Simulation summary

DFT-r2SCAN run on WC-type zirconium monotelluride, +1.2% uniaxial deformation along [0001] finished: average strain perpendicular to the loading direction = -0.492 %
DFT-r2SCAN run on calcium carbide-I (space group I4/mmm, tetragonal), +0.5% uniaxial deformation along [110] finished: average strain perpendicular to the loading direction = -0.062 %
DFT-PBEsol run on palladium ditelluride (PdTe2) (space group P-3m1, trigonal), -3% uniaxial deformation along [11-20] finished: average strain perpendicular to the loading direction = 1.148 %
DFT-PBEsol run on AlGaN2 (space group R-3m, rhombohedral), -0.8% uniaxial deformation along [0001] finished: average strain perpendicular to the loading direction = 0.097 %
DFT-PBEsol run on AlBP2 (space group P3m1, trigonal), -3% uniaxial deformation along [1-100] finished: average strain perpendicular to the loading direction = 0.562 %
DFT-PBEsol run on MgZnO2 (space group P-6m2), -1% uniaxial strain along [1-100] finished: average strain perpendicular to the loading direction = 0.396 %
DFT-PBEsol run on L11 CuPt (space group R-3m, rhombohedral), +3% uniaxial deformation along [0001] finished: average strain perpendicular to the loading direction = -0.738 %
DFT-PBEsol run on Zn2MgO3 (space group I-4m2, tetragonal), +1.5% uniaxial deformation along [001] finished: average strain perpendicular to the loading direction = -0.628 %
DFT-PBEsol run on ZnBeSeTe (space group R3m, rhombohedral), +3% uniaxial deformation along [0001] finished: average strain perpendicular to the loading direction = -0.621 %
DFT-PBEsol run on diyttrium carbide (Y2C) (space group R-3m, rhombohedral), -1.5% uniaxial deformation along [0001] finished: average strain perpendicular to the loading direction = 0.179 %
DFT-PBEsol run on wurtzite AlN (space group P63mc), +3% uniaxial strain along [1-100] finished: average strain perpendicular to the loading direction = -0.750 %
PBE+D3(BJ) run on brucite MgH2O2 (space group P-3m1), -0.5% uniaxial strain along [11-20] finished: average strain perpendicular to the loading direction = 0.100 %
DFT-PBEsol run on lithium arsenide (Li3As) (space group P6_3/mmc, hexagonal), +1% uniaxial deformation along [0001] finished: average strain perpendicular to the loading direction = -0.032 %
DFT-PBEsol run on titanium orthosilicate (TiSiO4) (space group I-4m2, tetragonal), -1.2% uniaxial deformation along [110] finished: average strain perpendicular to the loading direction = 0.415 %
DFT-PBEsol run on Ti2CGe MAX phase (space group P63/mmc), +1.5% uniaxial strain along [0001] finished: average strain perpendicular to the loading direction = -0.393 %
DFT-PBEsol run on γ-titanium aluminide, -1.6% uniaxial deformation along [110] finished: average strain perpendicular to the loading direction = 0.591 %
DFT-PBEsol run on hexagonal InGaO3 (space group P63/mmc), +0.8% uniaxial strain along [0001] finished: average strain perpendicular to the loading direction = -0.243 %
DFT-PBEsol run on T2-MgAl2C2 (space group P-3m1), +2% uniaxial strain along [11-20] finished: average strain perpendicular to the loading direction = -0.472 %
DFT-PBEsol run on TiSiC2 (space group P3m1, trigonal), +2% uniaxial deformation along [0001] finished: average strain perpendicular to the loading direction = -0.559 %
DFT-r2SCAN run on Al3BN2P2 (space group P-4m2, tetragonal), +1.6% uniaxial deformation along [001] finished: average strain perpendicular to the loading direction = -0.499 %
DFT-r2SCAN run on magnesium antimonide (Mg3Sb2) (space group P-3m1, trigonal), -1% uniaxial deformation along [11-20] finished: average strain perpendicular to the loading direction = 0.334 %
DFT-PBEsol run on AlBNAs (space group R3m, rhombohedral), -2% uniaxial deformation along [0001] finished: average strain perpendicular to the loading direction = 0.267 %
DFT-r2SCAN run on AuLaGe (space group P6_3mc, hexagonal), +1.6% uniaxial deformation along [0001] finished: average strain perpendicular to the loading direction = -0.425 %
DFT-PBEsol run on AlScN2 (space group R3m, rhombohedral), +1% uniaxial deformation along [1-100] finished: average strain perpendicular to the loading direction = -0.282 %
DFT-r2SCAN run on θ-tantalum nitride, +4.5% uniaxial deformation along [0001] finished: average strain perpendicular to the loading direction = -0.668 %
DFT-PBEsol run on tetragonal LaC2 (space group I4/mmm), +1% uniaxial strain along [110] finished: average strain perpendicular to the loading direction = -0.161 %
DFT-r2SCAN run on ZrSiC2 (space group P3m1, trigonal), +1.2% uniaxial deformation along [11-20] finished: average strain perpendicular to the loading direction = -0.352 %
DFT-PBEsol run on epsilon-dititanium nitride, +0.8% uniaxial deformation along [110] finished: average strain perpendicular to the loading direction = -0.153 %
DFT-PBEsol run on LiBC (space group P63/mmc), +1% uniaxial strain along [1-100] finished: average strain perpendicular to the loading direction = -0.065 %
DFT-PBEsol run on AlIn2N3 (space group I-4m2, tetragonal), +1.2% uniaxial deformation along [001] finished: average strain perpendicular to the loading direction = -0.460 %
DFT-PBEsol run on β-lithium nitride, -1.5% uniaxial deformation along [1-100] finished: average strain perpendicular to the loading direction = 0.323 %
DFT-PBEsol run on AlGaInP3 (space group P3m1, trigonal), +0.8% uniaxial deformation along [0001] finished: average strain perpendicular to the loading direction = -0.180 %